Simulation summary

According to RPBE-D3//r²SCAN+rVV10, Hf(NEtMe)4 adsorbed on Si(100)-(2×1), with one OH and one H on each dimer, and every OH on the same side of the row (coverage 0.42 per nm², reacted: HfC12H33N4 (with H from the surface, on O)) (remark: not checked against measurements; other products may be lower) has an energy change on reactive adsorption of the gas-phase molecule (negative if exothermic) of -2.23 eV. At the ωB97M-V//r²SCAN+rVV10 level, the CF2 adsorption complex on OH-covered amorphous SiO2, with 4.1 OH groups/nm² (coverage 0.69 per nm², reacted: its C on 1 O and 1 Si, inserted into a surface bond, and in the surface 1 Si-O bond opened) (remark: the same calculation in r2SCAN+rVV10 missed its lab check; one small patch, and a learned potential made the glass; the surface is metastable, as it has a lower form; other products may be lower) shows an energy change on reactive adsorption of the gas-phase molecule (negative if exothermic) of -1.44 eV. At the HSE06-D3//r²SCAN+rVV10 level, BuPO3H2 adsorbed on hydroxylated monoclinic HfO2(-111), with 2.3 terminal OH and 2.3 bridging OH per nm² (coverage 0.76 per nm², reacted: split into C4H10PO3 (on Hf) and H (on O), 1 O-H bond opened) (remark: not checked against measurements; other products may be lower) shows an energy change on reactive adsorption of the gas-phase molecule (negative if exothermic) of -3.65 eV. At the r²SCAN+rVV10 level, AlMe2(OiPr) adsorbed on bare Ru(0001) (coverage 0.99 per nm², reacted: split into AlC4H10O (on Ru) and CH3 (on Ru), 1 Al-C bond opened) (remark: this method missed its lab check; counts from the monomer, though the vapour can be largely dimers; other products may be lower) shows an energy change on reactive adsorption of the gas-phase molecule (negative if exothermic) of -3.15 eV. At the RPBE level, HCl adsorbed on bare TiN(100) (coverage 0.86 per nm², reacted: split into Cl (on Ti) and H (on Ti), 1 Cl-H bond opened) (remark: the same calculation in r2SCAN+rVV10 missed its lab check) shows an energy change on reactive adsorption of the gas-phase molecule (negative if exothermic) of -0.95 eV. According to RPBE-D3//r²SCAN+rVV10, XeF2 on chlorinated r-TiO2(110) with terminal and bridging Cl densities of 2.6 and 2.6 nm⁻² (coverage 0.87 per nm², reacted: split into Xe (unbound) and 2 × F (on Ti), 2 Xe-F bonds opened) (remark: not checked against measurements; depends on the slab's thickness; other products may be lower) has an energy change on reactive adsorption of the gas-phase molecule (negative if exothermic) of -3.34 eV. At the rev-vdW-DF2//r²SCAN+rVV10 level, HBr adsorbed at the bare (-111) face of monoclinic ZrO2 (coverage 0.75 per nm², reacted: split into Br (on Zr) and H (on O), 1 Br-H bond opened) (remark: not checked against measurements; other products may be lower) shows an energy change on reactive adsorption of the gas-phase molecule (negative if exothermic) of -1.93 eV. At the RPBE-D3//r²SCAN+rVV10 level, WCl5 on hydroxylated α-Al2O3(0001) with 15.3 bridging OH per nm² (coverage 0.73 per nm², reacted: WOHCl5 (with OH from the surface, unbound)) (remark: not checked against measurements; other products may be lower) shows an energy change on reactive adsorption of the gas-phase molecule (negative if exothermic) of -1.49 eV. According to vdW-DF2, ClF3 over Mo(110) half covered by a (2×1) O adlayer in threefold hollows (coverage 0.89 per nm², reacted: split into Cl (on Mo) and 3 × F (on Mo), 3 Cl-F bonds opened) (remark: not checked against measurements) has an energy change on reactive adsorption of the gas-phase molecule (negative if exothermic) of -11.01 eV. According to ωB97M-V//r²SCAN+rVV10, H2O2 on Si0.5Ge0.5(100) with Si–OH and Ge–H on every dimer, arranged on alternate sides of the row (coverage 0.82 per nm², reacted: split into O (on Si), OH (on Si) and OH2 (with OH from the surface, unbound), 1 O-O and 1 O-H bonds opened) (remark: not checked against measurements; one random arrangement of the alloy; other products may be lower) has an energy change on reactive adsorption of the gas-phase molecule (negative if exothermic) of -5.82 eV. According to HSE06-D3//r²SCAN+rVV10, HfCp2Me2 adsorbed on β-Si3N4(0001) with 6.0 F and 6.0 NH per nm² (coverage 0.67 per nm², reacted: split into HfC11H13F (with F from the surface, unbound) and CH3 (on Si), 1 Hf-C bond opened) (remark: not checked against measurements; other products may be lower) has an energy change on reactive adsorption of the gas-phase molecule (negative if exothermic) of -1.61 eV. At the ωB97M-V//r²SCAN+rVV10 level, Si2H6 adsorbed on bare Ge(100), with buckled dimers (p(2×2)) (coverage 0.78 per nm², reacted: split into 2 × SiH3 (on Ge), 1 Si-Si bond opened) (remark: the same calculation in r2SCAN+rVV10 missed its lab check; other products may be lower) shows an energy change on reactive adsorption of the gas-phase molecule (negative if exothermic) of -2.11 eV. At the rev-vdW-DF2 level, HfI4 on the 0.25 ML fcc-O (2×2) precovered Ir(111) surface (coverage 0.98 per nm², reacted: split into HfI3 (on Ir and O) and I (on Ir), 1 Hf-I bond opened) (remark: not checked against measurements; other products may be lower) shows an energy change on reactive adsorption of the gas-phase molecule (negative if exothermic) of -4.61 eV.